We ran RPBE//rev-vdW-DF2 on AlH2I* → AlHI* + H* on Mo(110) (remark: this method puts whole depositions too far uphill; a bond is so stretched that an adsorbate may be little more than its pieces; an adsorbate has partly split) and found that its reaction energy (each species adsorbed separately) is 0.04 eV.